Relaxed structures from a DFT study of the Te vacancy at the Cd core of the 30° Shockley partial in CdTe (F-43m)

They can include metastable forms and reference structures, such as a clean host or a free molecule. Learned potentials proposed many of the starting structures, and made any amorphous part.

The defect in the dipole's cell (Cd288Te287, charge +2), relaxed in r2SCAN:
575
Lattice="24.8616 -22.7179 1.0841 23.4425 22.7179 -1.3517 0 0 18.5481" pbc="T T T"
Cd 33.167 11.897 -0.667
Cd 17.087 11.738 -0.552
Te 17.127 14.608 -0.555
Te 19.812 7.054 -0.488
Te 27.878 7.09 -0.451
Cd 30.511 8.088 -0.548
Te 22.478 10.842 -0.488
Te 30.517 10.9 -0.549
Cd 25.15 11.801 -0.488
Te 25.176 14.638 -0.465
Cd 19.822 15.537 -0.476
Cd 27.851 15.616 -0.507
Cd 27.935 4.264 -0.354
Cd 22.482 7.997 -0.446
Te 19.885 18.396 -0.397
Te 27.899 18.445 -0.425
Cd 22.586 19.365 -0.379
Te 30.853 -0.514 -0.132
Cd 17.446 0.378 -0.056
Cd 25.512 0.466 -0.129
Te 20.356 -4.245 0.124
Cd 31.078 -3.366 0.1
Cd 23.012 -3.309 0.06
Te 33.924 -8.031 0.243
Te 17.768 -8.019 0.335
Cd 36.607 -7.09 0.339
Te 36.648 -4.148 0.251
Cd 15.044 -3.237 0.34
Cd 12.418 -7.06 0.608
Cd 39.439 -3.492 0.583
Te 9.739 -8.018 0.73
Te 12.401 -4.272 0.685
Cd 7.138 -3.276 0.844
Te 47.585 -0.503 0.844
Te 39.794 -0.543 0.866
Cd 44.956 0.477 0.908
Te 7.233 -0.447 0.96
Cd 4.601 0.501 1.082
Cd 40.509 4.555 1.195
Te 4.87 3.333 1.319
Cd 7.596 4.252 1.333
Te 7.652 7.106 1.439
Te 39.902 7.221 1.378
Cd 37.218 -0.416 1.472
Te 13.117 3.179 1.615
Cd 10.371 7.97 1.553
Cd 34.457 8.172 1.633
Te 34.532 10.962 1.644
Cd 13.066 11.769 1.643
Te 15.76 7.034 1.736
Cd 15.774 4.165 1.784
Te 31.857 7.147 1.799
Cd 18.438 7.965 1.823
Te 18.445 10.825 1.773
Te 26.502 10.866 1.831
Cd 21.124 11.765 1.829
Cd 29.162 11.844 1.776
Te 21.159 14.617 1.843
Te 29.182 14.666 1.805
Te 21.262 3.298 1.938
Cd 31.877 4.357 1.884
Te 23.856 7.077 1.88
Cd 26.514 8.036 1.867
Cd 23.842 15.576 1.856
Te 23.899 18.419 1.933
Cd 26.587 19.4 1.901
Cd 13.597 0.31 1.983
Te 29.3 3.288 1.974
Cd 23.918 4.24 1.974
Te 26.876 -0.495 2.2
Te 34.684 -0.524 2.238
Cd 21.503 0.473 2.175
Cd 29.511 0.465 2.182
Te 18.87 -0.484 2.257
Cd 24.402 -18.445 2.433
Te 24.377 -4.257 2.384
Te 32.43 -4.32 2.446
Cd 19.006 -3.304 2.45
Cd 27.041 -3.332 2.379
Te 21.691 -19.414 2.501
Te 24.465 -15.612 2.517
Cd 27.162 -14.665 2.493
Te 27.167 -11.824 2.519
Cd 29.857 -10.91 2.539
Te 29.831 -8.058 2.496
Te 21.782 -8.023 2.537
Cd 24.454 -7.09 2.483
Cd 35.091 -3.462 2.527
Cd 19.194 -14.575 2.605
Te 35.242 -11.873 2.624
Cd 21.837 -10.844 2.559
Cd 32.52 -7.192 2.557
Te 16.37 -4.279 2.623
Te 19.147 -11.778 2.653
Te 37.945 -8.059 2.663
Cd 16.424 -7.081 2.663
Cd 13.773 -10.829 2.836
Te 13.756 -8.031 2.908
Cd 40.653 -7.208 2.855
Te 40.721 -4.326 2.942
Cd 43.437 -3.393 3.014
Cd 11.124 -3.27 3.031
Cd 8.407 -7.062 3.056
Te 8.441 -4.25 3.144
Te 43.618 -0.53 3.22
Te 11.188 -0.47 3.324
Cd 8.579 0.537 3.259
Cd 41.031 0.495 3.302
Te 3.266 -0.477 3.392
Cd 0.624 0.475 3.44
Te 41.097 3.318 3.595
Te 8.948 3.345 3.658
Cd 38.632 8.144 3.783
Cd 11.719 4.173 3.863
Te 11.699 7.042 3.895
Te 35.907 7.279 3.925
Te 14.405 10.823 3.976
Cd 33.166 11.898 3.974
Te 17.21 3.281 4.146
Cd 14.396 7.943 4.05
Te 30.516 10.899 4.092
Cd 17.092 11.738 4.091
Te 17.133 14.605 4.093
Cd 27.851 15.617 4.131
Te 33.181 3.276 4.228
Cd 19.876 4.218 4.247
Te 19.816 7.065 4.155
Te 27.875 7.086 4.19
Cd 22.487 8.002 4.195
Cd 30.507 8.087 4.15
Te 22.48 10.845 4.151
Cd 25.152 11.803 4.153
Te 25.176 14.64 4.171
Cd 19.825 15.537 4.165
Te 19.892 18.394 4.245
Te 27.899 18.447 4.209
Te 25.296 3.293 4.303
Cd 27.934 4.261 4.289
Cd 22.591 19.361 4.263
Te 14.903 -0.5 4.494
Te 22.869 -0.484 4.503
Te 30.872 -0.529 4.517
Cd 25.511 0.466 4.505
Cd 17.522 0.473 4.58
Cd 35.499 4.67 4.589
Te 25.705 -19.409 4.74
Cd 28.411 -18.446 4.725
Te 28.405 -4.275 4.711
Cd 23.018 -3.312 4.699
Cd 33.457 0.495 4.725
Cd 20.41 -18.438 4.836
Te 28.485 -15.604 4.81
Cd 31.19 -14.683 4.846
Cd 23.154 -14.65 4.837
Cd 25.831 -10.879 4.838
Te 25.799 -8.041 4.804
Cd 28.476 -7.123 4.811
Te 20.365 -4.258 4.767
Te 36.604 -4.222 4.848
Cd 31.078 -3.381 4.768
Te 20.453 -15.613 4.911
Te 23.146 -11.82 4.876
Te 31.208 -11.828 4.861
Cd 33.911 -10.943 4.947
Te 33.909 -8.065 4.886
Cd 20.435 -7.077 4.861
Cd 15.027 -3.274 4.941
Cd 17.811 -10.839 4.988
Te 17.769 -8.033 4.978
Cd 36.591 -7.129 4.968
Te 15.124 -11.78 5.14
Cd 12.419 -7.072 5.245
Cd 39.325 -3.435 5.243
Te 12.396 -4.274 5.344
Te 9.738 -8.016 5.366
Cd 7.14 -3.281 5.474
Te 39.58 -0.531 5.536
Te 47.596 -0.509 5.488
Te 7.249 -0.45 5.583
Cd 44.963 0.454 5.561
Cd 4.614 0.5 5.716
Cd 12.492 0.304 5.824
Te 4.879 3.331 5.952
Cd 7.611 4.244 5.989
Cd 39.976 4.449 5.973
Te 7.657 7.098 6.083
Te 39.953 7.22 6.071
Cd 37.235 0.734 6.218
Te 13.034 3.168 6.181
Cd 10.381 7.945 6.237
Te 37.292 3.496 6.343
Cd 34.517 8.193 6.293
Te 34.532 10.978 6.285
Cd 13.061 11.771 6.283
Cd 15.743 4.069 6.441
Te 15.737 6.967 6.376
Te 31.904 7.115 6.436
Te 18.437 10.802 6.413
Cd 29.164 11.843 6.42
Te 29.179 14.664 6.443
Te 23.859 7.075 6.519
Cd 18.406 7.936 6.464
Cd 26.516 8.031 6.513
Te 26.504 10.862 6.469
Cd 21.115 11.752 6.468
Te 21.158 14.606 6.482
Cd 23.84 15.569 6.495
Cd 26.592 19.397 6.54
Te 21.272 3.297 6.58
Te 29.263 3.274 6.627
Cd 23.928 4.238 6.616
Cd 31.853 4.301 6.574
Te 23.904 18.412 6.573
Te 26.862 -0.502 6.835
Cd 29.5 0.448 6.827
Cd 21.515 0.469 6.809
Te 18.881 -0.477 6.89
Te 34.906 -0.529 6.935
Te 24.373 -4.26 7.026
Cd 27.036 -3.337 7.023
Te 21.696 -19.429 7.125
Cd 24.398 -18.443 7.058
Te 24.462 -15.611 7.149
Cd 27.157 -14.66 7.127
Te 29.843 -8.045 7.133
Cd 24.453 -7.092 7.122
Te 32.486 -4.281 7.091
Cd 18.991 -3.301 7.07
Te 27.17 -11.819 7.155
Cd 29.859 -10.898 7.174
Cd 21.835 -10.842 7.2
Te 21.781 -8.023 7.18
Cd 32.529 -7.154 7.19
Cd 35.178 -3.438 7.152
Cd 19.221 -14.587 7.254
Te 35.244 -11.892 7.275
Te 19.151 -11.784 7.297
Te 37.941 -8.064 7.299
Cd 16.424 -7.065 7.295
Te 16.357 -4.267 7.255
Cd 13.779 -10.826 7.479
Te 13.76 -8.027 7.545
Cd 40.642 -7.186 7.485
Te 40.7 -4.307 7.553
Cd 43.421 -3.389 7.642
Cd 8.404 -7.068 7.698
Cd 11.084 -3.211 7.66
Te 8.426 -4.257 7.782
Te 43.594 -0.533 7.854
Cd 8.646 0.429 7.898
Cd 40.995 0.496 7.86
Te 3.275 -0.48 8.025
Cd 0.634 0.476 8.08
Te 11.234 -0.484 8.154
Te 41.193 3.306 8.227
Te 8.93 3.281 8.305
Cd 38.574 8.155 8.398
Cd 11.704 4.027 8.522
Te 11.708 6.945 8.549
Te 35.899 7.215 8.574
Te 14.4 10.809 8.608
Cd 33.167 11.893 8.624
Cd 35.847 4.426 8.682
Cd 14.377 7.929 8.673
Te 30.519 10.888 8.728
Cd 17.085 11.738 8.721
Te 17.125 14.607 8.718
Te 17.199 3.231 8.792
Te 19.813 7.051 8.787
Te 27.889 7.085 8.828
Cd 22.483 7.994 8.832
Cd 30.534 8.07 8.763
Te 22.48 10.838 8.787
Cd 25.152 11.798 8.789
Te 25.178 14.635 8.809
Cd 19.819 15.537 8.797
Cd 27.852 15.614 8.77
Te 27.902 18.443 8.849
Te 33.282 3.321 8.857
Cd 19.849 4.201 8.876
Cd 27.931 4.259 8.949
Te 19.886 18.394 8.871
Cd 22.586 19.362 8.894
Te 14.861 -0.55 8.956
Te 25.294 3.292 8.951
Te 22.864 -0.483 9.146
Cd 25.508 0.464 9.144
Te 30.872 -0.52 9.154
Cd 17.445 0.378 9.218
Cd 33.463 0.52 9.214
Te 28.418 -4.271 9.346
Cd 23.01 -3.311 9.337
Te 25.705 -19.406 9.367
Cd 28.41 -18.447 9.353
Te 28.482 -15.603 9.441
Te 25.806 -8.036 9.442
Cd 28.483 -7.118 9.447
Te 20.353 -4.247 9.4
Cd 31.09 -3.366 9.397
Cd 20.447 -18.429 9.461
Cd 31.182 -14.676 9.477
Cd 23.171 -14.643 9.481
Te 23.156 -11.814 9.513
Te 31.206 -11.821 9.496
Cd 25.839 -10.874 9.476
Te 33.908 -8.051 9.518
Cd 20.43 -7.067 9.5
Te 36.62 -4.233 9.499
Te 20.482 -15.607 9.561
Cd 33.905 -10.923 9.574
Cd 17.809 -10.835 9.625
Te 17.766 -8.027 9.612
Cd 36.595 -7.13 9.607
Cd 15.043 -3.237 9.614
Te 15.124 -11.767 9.786
Cd 12.417 -7.062 9.881
Cd 39.332 -3.416 9.869
Te 9.739 -8.021 10.005
Te 12.399 -4.272 9.958
Cd 7.14 -3.276 10.118
Te 39.578 -0.521 10.147
Te 47.592 -0.509 10.12
Te 7.236 -0.447 10.233
Cd 44.956 0.456 10.18
Cd 4.605 0.501 10.356
Te 4.872 3.333 10.586
Cd 7.598 4.251 10.604
Cd 39.976 4.39 10.559
Te 7.651 7.105 10.711
Te 39.94 7.183 10.667
Cd 37.231 0.741 10.844
Cd 10.37 7.968 10.827
Te 13.117 3.179 10.89
Te 37.283 3.498 10.933
Cd 34.53 8.145 10.91
Te 34.537 10.946 10.919
Cd 13.068 11.762 10.919
Te 15.758 7.034 11.012
Te 18.445 10.823 11.045
Cd 15.774 4.166 11.059
Te 31.904 7.118 11.074
Cd 18.437 7.963 11.096
Cd 26.524 8.032 11.145
Te 26.506 10.863 11.107
Cd 21.124 11.763 11.101
Cd 29.168 11.837 11.053
Te 21.16 14.614 11.113
Te 29.184 14.661 11.08
Cd 23.843 15.573 11.129
Te 21.263 3.3 11.215
Cd 31.927 4.305 11.175
Te 23.863 7.077 11.156
Te 23.905 18.415 11.203
Cd 26.591 19.4 11.173
Cd 13.599 0.311 11.259
Te 29.316 3.288 11.259
Cd 23.921 4.24 11.257
Cd 21.503 0.474 11.448
Te 18.869 -0.482 11.531
Te 26.869 -0.496 11.47
Te 34.878 -0.515 11.507
Cd 29.505 0.462 11.453
Cd 24.418 -18.444 11.697
Te 24.38 -4.257 11.658
Te 32.49 -4.28 11.724
Cd 19.005 -3.302 11.724
Cd 27.045 -3.331 11.654
Te 21.725 -19.431 11.759
Te 24.48 -15.61 11.789
Cd 27.172 -14.658 11.767
Te 27.176 -11.816 11.793
Cd 29.865 -10.895 11.813
Cd 21.834 -10.845 11.834
Te 21.784 -8.023 11.811
Te 29.847 -8.042 11.771
Cd 32.534 -7.151 11.829
Cd 24.456 -7.089 11.757
Cd 35.172 -3.401 11.772
Cd 19.191 -14.598 11.881
Te 35.242 -11.877 11.898
Te 19.152 -11.791 11.929
Te 37.947 -8.072 11.936
Cd 16.423 -7.08 11.938
Te 16.369 -4.277 11.897
Cd 13.767 -10.82 12.113
Cd 40.645 -7.185 12.116
Te 13.755 -8.023 12.183
Te 40.708 -4.307 12.179
Cd 8.408 -7.062 12.33
Cd 43.426 -3.389 12.273
Cd 11.124 -3.27 12.304
Te 8.441 -4.25 12.419
Cd 40.998 0.5 12.44
Te 43.596 -0.533 12.485
Cd 8.58 0.538 12.534
Te 11.189 -0.469 12.598
Te 3.273 -0.478 12.666
Cd 0.632 0.475 12.711
Te 41.212 3.305 12.848
Te 8.946 3.346 12.933
Cd 38.58 8.153 12.969
Cd 11.718 4.174 13.138
Cd 35.864 4.428 13.224
Te 11.699 7.043 13.17
Te 35.908 7.218 13.221
Cd 33.17 11.896 13.234
Cd 14.394 7.946 13.327
Te 14.404 10.826 13.257
Te 17.133 14.606 13.349
Te 17.209 3.282 13.421
Te 19.816 7.066 13.429
Cd 30.54 8.07 13.393
Te 22.48 10.847 13.424
Te 30.523 10.888 13.366
Cd 17.092 11.739 13.359
Cd 25.152 11.804 13.425
Te 25.177 14.641 13.446
Cd 19.826 15.535 13.434
Cd 27.852 15.617 13.402
Te 33.302 3.33 13.506
Cd 19.874 4.22 13.522
Te 27.894 7.089 13.465
Cd 22.487 8.004 13.467
Te 19.898 18.392 13.5
Te 27.9 18.447 13.483
Cd 22.598 19.359 13.529
Te 25.311 3.299 13.583
Cd 27.953 4.263 13.563
Te 14.903 -0.497 13.77
Te 22.868 -0.48 13.776
Te 30.87 -0.515 13.787
Cd 25.508 0.471 13.772
Cd 33.463 0.521 13.778
Cd 17.524 0.474 13.855
Te 25.724 -19.409 14.005
Cd 28.426 -18.443 13.996
Te 20.367 -4.255 14.04
Te 28.422 -4.266 13.983
Cd 31.096 -3.36 14.024
Cd 23.02 -3.308 13.97
Cd 20.462 -18.425 14.08
Te 28.491 -15.6 14.085
Cd 31.194 -14.679 14.12
Cd 23.176 -14.639 14.11
Te 23.158 -11.81 14.148
Te 31.211 -11.823 14.135
Cd 25.841 -10.87 14.111
Te 25.807 -8.032 14.078
Cd 20.437 -7.074 14.132
Cd 28.485 -7.113 14.082
Te 36.615 -4.233 14.123
Te 20.487 -15.605 14.183
Cd 33.912 -10.937 14.216
Te 33.91 -8.059 14.156
Te 17.773 -8.032 14.25
Cd 36.593 -7.132 14.234
Cd 15.027 -3.271 14.215
Cd 17.812 -10.839 14.252
Te 15.127 -11.768 14.413
Cd 12.418 -7.067 14.518
Cd 39.325 -3.435 14.486
Te 9.739 -8.017 14.64
Te 12.396 -4.269 14.619
Cd 7.141 -3.28 14.748
Te 39.551 -0.523 14.735
Te 47.6 -0.512 14.757
Cd 44.966 0.45 14.803
Te 7.251 -0.449 14.859
Cd 4.616 0.502 14.992
Cd 12.491 0.305 15.099
Cd 40.017 4.445 15.139
Te 4.88 3.334 15.231
Cd 7.612 4.247 15.265
Te 39.959 7.217 15.263
Te 7.659 7.102 15.358
Cd 37.208 0.731 15.456
Te 13.032 3.169 15.456
Te 37.323 3.491 15.522
Cd 10.382 7.951 15.511
Cd 34.53 8.194 15.526
Te 34.535 10.98 15.551
Cd 13.06 11.783 15.562
Cd 15.741 4.07 15.716
Te 15.737 6.969 15.652
Te 31.919 7.119 15.714
Cd 18.406 7.94 15.737
Te 18.435 10.806 15.684
Te 26.505 10.866 15.742
Cd 21.114 11.755 15.741
Cd 29.165 11.844 15.681
Te 29.179 14.665 15.715
Cd 31.919 4.302 15.81
Te 23.86 7.078 15.79
Cd 26.517 8.036 15.773
Te 21.156 14.609 15.754
Cd 23.84 15.571 15.768
Te 23.902 18.415 15.848
Cd 26.591 19.398 15.813
Te 21.273 3.299 15.855
Te 29.316 3.291 15.896
Cd 23.929 4.241 15.886
Te 26.86 -0.494 16.105
Te 34.869 -0.539 16.101
Cd 21.518 0.471 16.084
Cd 29.493 0.462 16.076
Te 18.884 -0.475 16.165
Cd 24.442 -18.438 16.33
Te 24.377 -4.255 16.297
Cd 18.993 -3.298 16.343
Cd 27.04 -3.329 16.285
Te 21.751 -19.436 16.373
Te 24.473 -15.606 16.427
Cd 27.167 -14.654 16.404
Te 27.177 -11.813 16.429
Cd 29.866 -10.892 16.448
Te 29.849 -8.039 16.406
Cd 24.456 -7.087 16.393
Te 32.496 -4.274 16.36
Cd 35.189 -3.432 16.414
Cd 19.228 -14.585 16.506
Te 35.246 -11.885 16.547
Cd 21.839 -10.839 16.469
Te 21.784 -8.019 16.452
Cd 32.534 -7.146 16.461
Te 16.358 -4.264 16.528
Te 19.156 -11.782 16.565
Te 37.939 -8.046 16.581
Cd 16.426 -7.061 16.563
Cd 13.778 -10.816 16.737
Cd 40.652 -7.206 16.748
Te 13.761 -8.019 16.82
Te 40.728 -4.323 16.783
Cd 43.448 -3.401 16.904
Cd 11.084 -3.209 16.936
Cd 8.405 -7.066 16.969
Cd 41.03 0.473 16.951
Te 8.426 -4.256 17.057
Te 43.616 -0.539 17.121
Cd 8.646 0.431 17.174
Te 3.273 -0.478 17.298
Cd 0.632 0.479 17.349
Te 11.235 -0.482 17.431
Te 41.248 3.284 17.401
Cd 35.593 4.638 17.376
Te 8.929 3.283 17.582
Cd 38.638 8.172 17.564
Cd 11.703 4.029 17.796
Te 11.708 6.948 17.823
Te 35.927 7.3 17.87
Cd 14.377 7.932 17.948
Te 14.401 10.814 17.883
Te 17.198 3.23 18.065
Cd 19.847 4.203 18.148
Te 14.863 -0.55 18.23
Te 25.301 3.294 18.219
Te 33.319 3.319 18.172
Cd 33.447 0.49 18.333
Te 22.868 -0.48 18.421
Cd 28.414 -18.444 18.634
Te 28.409 -4.27 18.615
Te 25.708 -19.405 18.658
Cd 20.519 -18.424 18.687
Te 28.486 -15.6 18.72
Cd 25.839 -10.874 18.748
Te 25.804 -8.036 18.715
Cd 28.481 -7.119 18.717
Te 20.471 -15.604 18.83
Cd 31.187 -14.669 18.752
Cd 23.168 -14.641 18.751
Te 23.155 -11.813 18.785
Te 31.215 -11.813 18.771
Cd 33.915 -10.91 18.847
Cd 20.434 -7.064 18.771
Cd 17.817 -10.824 18.884
Te 15.129 -11.759 19.05
